Calculated properties

Formula & Space group & Case & Theory & Remark & Result \\
\hline
BS2 & P21/c & - & r²SCAN+rVV10 & - & axial strain ε_a (%) at a volume strain of 1% 0.36; percent change in lattice parameter b per 1% change in volume 0.08; axial strain ε_c (%) at a volume strain of 1% 0.55 \\
VKP2S7 & C2, #5 & - & r²SCAN and HSE06 & - & 44 component of the elastic stiffness tensor in Voigt notation 4.5 GPa; 55 component of the elastic stiffness tensor in Voigt notation 6.2 GPa; 66 component of the elastic stiffness tensor in Voigt notation 17.4 GPa; 15 component of the elastic stiffness tensor in Voigt notation 4.1 GPa; 25 component of the elastic stiffness tensor in Voigt notation -2.4 GPa; 35 component of the elastic stiffness tensor in Voigt notation 0.4 GPa \\
TiAl4O8 & C2/m, #12 & - & r²SCAN & - & wavenumber shift per unit pressure of the highest-lying mode 4.6 cm-1/GPa; Grueneisen coefficient of the highest-lying vibrational mode 0.91; lowest Grüneisen parameter among modes from 50 cm-1 upward -0.71; bulk modulus 178 GPa \\
RuRh2Ba3O9 & R3m, #160 & - & r²SCAN & has imaginary modes; may be too low, without LO-TO splitting & high-frequency edge of the phonon DOS 686 1/cm \\
Na5P3O10 & C2/c & electrons & r²SCAN + spin-orbit coupling & - & Seebeck coefficient at 600 K and a carrier concentration of 1e+18 cm⁻³ -498 μV K⁻¹; Seebeck coefficient at 600 K and a carrier concentration of 1e+19 cm⁻³ -302 μV K⁻¹; Seebeck coefficient at 600 K and a carrier concentration of 1e+20 cm⁻³ -127 μV K⁻¹ \\
NdSF & P4/nmm & at 600 K & r²SCAN & - & phonon thermal conductivity in the a direction inside one 100 nm grain 2.3 W m-1 K-1; lattice thermal conductivity along the b axis within a single 100 nm grain 2.3 W m-1 K-1; lattice thermal conductivity along the c axis within a single 100 nm grain 2.0 W m-1 K-1 \\
C9H9Br2CuN2 & C2/m, #12 & - & r²SCAN + spin-orbit coupling & The undoped crystal's own electrons and holes change the coefficient by 10 μV/K or more up to 10¹⁹ per cm³ at 300 K, up to 10²¹ at 600 K and up to 10²¹ at 900 K, and the second set's often at heavier doping and lower temperature too. Those values, of which some even have their sign reversed, hang on the gap, and on giving electrons and holes the same relaxation time. r2SCAN usually makes a gap too narrow. HSE06 gives these bands a gap of 1.19 eV; The holes are so heavy that they may hop rather than move in bands, which the calculation assumes & relaxation-time-normalized conductivity at 300 K (undoped, third-highest principal value) 0.0040 ×10¹⁸ per Ω m s; relaxation-time-normalized conductivity at 600 K (undoped, third-highest principal value) 0.10 ×10¹⁸ per Ω m s; relaxation-time-normalized conductivity at 900 K (undoped, third-highest principal value) 0.24 ×10¹⁸ per Ω m s \\
V5B6 & Cmmm, #65 & - & r²SCAN & - & ħω_p,a 4.3 eV; plasma frequency along the b axis 4.5 eV; plasma energy along the c axis 3.7 eV \\